Computed values

When the etch step (*O)SiF3 + H2O(g) → *OH + SiF3(OH)(g) (H2O breaking the last Si-O back bond; once the site has reacted with 2 HF) on a-SiO2 with 4.1 F atoms/nm² (Si site, reactant r(Si-F) = 1.56, 1.57, 1.57 Å and r(Si-O) = 1.60 Å, rupture of the 1.60 Å bond, A_cell = 1.45 nm²) is calculated with r2SCAN+rVV10 (remark: one edge is a state of the slab's back; one patch of a glass that a learned potential made; one site of one small amorphous model; the surface is metastable, as it has a lower form), the highest occupied level of the slab (before the step, relative to vacuum) is -8.70 eV, the lowest unoccupied level of the slab (before the step, relative to vacuum) is -2.14 eV and the highest occupied level of the slab (after the step, with any gaseous product gone, relative to vacuum) is -8.48 eV.

When the reaction GaCl2* → GaCl* + Cl* (decomposition of an adsorbed fragment; the group's Cl moves to a surface Al atom that is three or more bonds from its site, and its Ga atom bonds to a surface N atom that is two bonds from its site) at two bonded surface atoms (Al-H and N-GaCl2) on AlN(10-10) slab, otherwise clean (cell area 1.23 nm²) is calculated with r2SCAN+rVV10 (remark: its k-points omit Γ, so the gap may be too wide; the initial surface has a lower form; the surface rearranged as it relaxed), the highest occupied level of the slab (before the step, relative to vacuum) is -5.82 eV and the lowest unoccupied level of the slab (before the step, relative to vacuum) is -2.93 eV.

We ran r2SCAN+rVV10 on the etch step (*Si)2(*SiCl)GeCl + HCl(g) → (*Si)(*SiCl)GeCl2 + *SiH (HCl breaking the Ge-Si back bond) on Si0.5Ge0.5(100)-(2×1), with one Cl on each dimer atom (at the Ge that starts bonded to Cl at 2.16, Si at 2.40, Si at 2.41 and Si at 2.46 Å, whose 2.41 Å bond breaks, 1.22 nm² cell) (remark: its k-points omit Γ, so the gap may be too wide; one random arrangement of the alloy) and found that its highest occupied level of the slab (before the step, relative to vacuum) is -6.30 eV and its lowest unoccupied level of the slab (before the step, relative to vacuum) is -4.82 eV.

When the etch step (*Si)3Si(OH) + HF(g) + H2O(g) → (*Si)3SiF + H2O(g) + H2O(g) (HF replacing OH, with H2O as the proton's relay) on slab of Si(111) in which every first-layer atom is bonded to one OH (cell area 1.15 nm²) is calculated with r2SCAN+rVV10 (remark: its k-points omit Γ, so the gap may be too wide), the highest occupied level of the slab (before the step, relative to vacuum) is -4.56 eV, the lowest unoccupied level of the slab (before the step, relative to vacuum) is -3.26 eV, the highest occupied level of the slab (after the step, with any gaseous product gone, relative to vacuum) is -4.77 eV and the lowest unoccupied level of the slab (after the step, with any gaseous product gone, relative to vacuum) is -3.46 eV.

When the etch step (*N)2SiF2 + HCl(g) + NH3(g) → (*N)SiClF2 + *NH + NH3(g) (HCl breaking the Si-N back bond, with NH3 as the proton's relay; once the site has reacted with 1 HF; the site also has a dative bond to *NH2) on β-Si3N4(0001) with a mixed termination of 6.0 NH2 nm⁻² and 6.0 NH nm⁻² (cell area 1.50 nm²) is calculated with r2SCAN+rVV10, the highest occupied level of the slab (before the step, relative to vacuum) is -4.59 eV and the lowest unoccupied level of the slab (before the step, relative to vacuum) is -0.72 eV.

When the reaction O-H* + WF6 → O-WF5* + HF (first ligand exchange) on hydroxylated α-Al2O3(0001) surface bearing 5.1 terminal OH and 5.1 bridging OH per nm² (cell area 1.37 nm²) is calculated with r2SCAN+rVV10, the highest occupied level of the slab (before the step, relative to vacuum) is -7.48 eV, the lowest unoccupied level of the slab (before the step, relative to vacuum) is -1.76 eV and the change in the cell's outward dipole (at the transition state, from the surface before the step) is -0.07 e Å.

When the etch step (*Ge)GeF3 + H2O(g) → *GeH + GeF3(OH)(g) (H2O breaking the last Ge-Ge back bond; once the site has reacted with 2 HF) on (111) surface of germanium with every outermost atom terminated by a single hydrogen atom (cell area 1.25 nm²) is calculated with r2SCAN+rVV10 (remark: its k-points omit Γ, so the gap may be too wide; may include the relief of strain in an etched pit), the highest occupied level of the slab (after the step, with any gaseous product gone, relative to vacuum) is -4.71 eV and the lowest unoccupied level of the slab (after the step, with any gaseous product gone, relative to vacuum) is -3.15 eV.